KLiPdCl6 [P312] by r2SCAN -> formation energy -1.28 eV/atom